O6 Pt1 Sr1 Te1 (space group P312, trigonal) (ε_biax = -4.5% in the (0001) plane, all other strains zero) was studied in GGA-PBEsol, where its computed band gap equals 2.73 eV.
Within WC, D019 MoIr3 (biaxially strained by +1.2% in the (11-20) plane) is found to have a D(E) averaged from about 0.2 eV below to about 0.2 eV above E_F of 0.618 states/eV per atom.